formula & system & method & remark & result \\
\hline
Si(111), with one H on each top Si atom & etch step (*Si)SiHCl2 → *SiH + SiCl2(g) (SiCl2 leaving), 1.15 nm² cell & HSE06-D3(BJ)//r2SCAN+rVV10 with a ωB97M-V cluster correction & r2SCAN+rVV10 missed its lab check on barriers & activation barrier 2.07 eV; E(TS) − E(adsorbed products) 0.62 eV; overall activation barrier including desorption (largest uphill energy difference from any state to a later one) 2.07 eV \\
SiO$_2$(0001) (α-quartz) with a surface hydroxyl density of 9.7 nm⁻² in the form of geminal silanols & etch step (*O)2Si(OH)2 + HF(g) + HF(g) → (*O)2SiF(OH) + HF(g) + H2O(g) (HF replacing OH, with a second HF as the proton's relay), 1.44 nm² cell & RPBE//r2SCAN+rVV10 & r2SCAN+rVV10 missed its lab check on barriers & reaction barrier with respect to the adsorbed reactant 0.83 eV; transition-state energy vs. reactants at infinite separation 0.46 eV; reverse reaction barrier with the products still adsorbed 1.36 eV; maximum energy climb along the path through desorption, from any state to a later one 0.83 eV \\
hydrogen-passivated silicon (001) 2×1 surface with one buried Ge atom just under the reaction site & reaction H* + H* → H2(g) (recombinative desorption) at the two atoms of one dimer (Si-H and Si-H), 2.36 nm² cell & r2SCAN+rVV10 & this method missed its lab check on barriers & reaction barrier 2.68 eV; reverse activation barrier measured from the adsorbed final state 0.51 eV \\
amorphous Al$_2$O$_3$ with 7.2×10¹⁴ OH/cm² & reaction C2H2N3* + H2 → triazole + H* at a full inhibitor layer of 1,2,4-triazole (bound by triazole + OH* → C2H2N3* + H2O; 2.7 per nm²), 1.11 nm² cell & ωB97M-V//r2SCAN+rVV10 & r2SCAN+rVV10 missed its lab check on layers' densities and losses; one patch of a glass that a learned potential made; the slab has a lower form & energy barrier with respect to the adsorbed state 2.88 eV; E$_{TS}$ − E(separated reactants) 2.79 eV; reaction energy before product desorption, relative to the separated reactants 1.94 eV; reaction energy from the separated reactants to the separated products 2.83 eV; desorption energy of the gaseous by-product 0.89 eV \\
amorphous Si$_3$N$_4$ with surface densities of 4.3 NH$_2$ and 4.3 NH per nm² & reaction NH2* + Si(nBu)(OH)3 → C4H11O3Si* + NH3 (Si(nBu)(OH)3 = butyltrihydroxysilane), 1.16 nm² cell & r2SCAN+rVV10 & this method missed its lab check on barriers; its edge-sharing tetrahedra may be unusually reactive; one patch of a glass that a learned potential made; the slab has a lower form & energy barrier with respect to the adsorbed state 1.10 eV; E$_{TS}$ − E(separated reactants) -0.35 eV \\
bare Ru(0001) surface & reaction Ru(C6H6)(chd) → C12H13Ru* + H* (by C-H scission; Ru(C6H6)(chd) = (benzene)(1,3-cyclohexadiene)ruthenium), 1.01 nm² cell & RPBE//r2SCAN+rVV10 & r2SCAN+rVV10 missed its lab check on barriers; crowded by its periodic images; the adsorbed molecule has a nearly broken bond & energy barrier with respect to the adsorbed state 0.35 eV \\
bare W(110) & reaction C3H7Si* → C3H7* + Si* at a full inhibitor layer of trichloro(propyl)silane (bound by Si(nPr)Cl3 → SiC3H7* + 3 Cl*; 1.3 per nm²), 1.48 nm² cell & r2SCAN+rVV10 & this method missed its lab check on layers' densities and losses & activation energy barrier 1.62 eV \\
ZrO$_2$ (amorphous) & reaction Zr-O + H2 → Zr-H + H-O of one molecule with one Zr-O bond, at one 2.16 Å bond picked for a low product, with the attacked Zr bonded to 6 O, and the leaving O to 3 Zr at angles of 101° and 102° to the bond & PBE0-D3(BJ) on r2SCAN+rVV10 geometries & barely checked against measurements; a learned potential made the glass; other bonds change too; probably about 0.2 eV too low, to judge by coupled cluster on molecules; the search is unsure in glasses with a metal; the attacked bond doesn't fully break & reaction barrier measured from the molecule's most stable state beside the bond 0.03 eV \\
amorphous HfO$_2$ film surface carrying 6.7 fluorine atoms per nm² & etch step *HfF5 + *O + HF(g) + H2O(g) → *HfF5-F + *O-H + H2O(g) (HF splitting its H-F bond over HfF5 and O, with H2O as the proton's relay), at a site where one Hf atom starts bonded to F at 1.89, F at 2.06, F at 2.09, F at 2.15, F at 2.16, O at 1.96 Å, 1.19 nm² cell & r2SCAN+rVV10 & not checked against measurements; a barrierless path may exist; a higher saddle may lie on the way; a lower path may exist; one patch of a glass that a learned potential made; one site of one small amorphous model; the saddle may be that of another motion; the surface is metastable, as it has a lower form & reaction barrier with respect to the adsorbed reactant 0.86 eV; transition-state energy vs. reactants at infinite separation -1.19 eV; reverse reaction barrier with the products still adsorbed 0.40 eV \\
bare TiN(100) & reaction Mo(C6H6)2 → C12H11Mo* + H* (by C-H scission, on the surface's metal atoms) at a full inhibitor layer of aniline (bound by aniline → C6H6N* + ½ H2; 4.5 per nm²), 1.78 nm² cell & optB88-vdW//r2SCAN+rVV10 & not checked against measurements; a spectator ligand has slipped on or left its metal & energy barrier with respect to the adsorbed state 4.27 eV \\
bare Mo(110) surface & reaction C5H9O* → C4H9* + CO* at a full inhibitor layer of pivalic acid (bound by tBuCOOH → C5H9O* + O* + ½ H2; 2.6 per nm²), 1.54 nm² cell & rev-vdW-DF2//r2SCAN+rVV10 & r2SCAN+rVV10 missed its lab check on layers' densities and losses & activation energy barrier 1.73 eV \\
4H-SiC(0001) covered by adsorbed hydrogen & reaction NH2(g) + H* → NH3(g) (abstraction by a radical) at a surface Si atom, 0.98 nm² cell & HSE06-D3(BJ)//r2SCAN+rVV10 with a ωB97M-V cluster correction & r2SCAN+rVV10 missed its lab check on barriers & ΔE‡ relative to the adsorbed reactants 0.14 eV; relative energy of the TS (separated reactants = 0) 0.03 eV; E(TS) − E(adsorbed products) 0.91 eV; largest energy rise from any state to any later state along the reaction coordinate, including product desorption 0.14 eV \\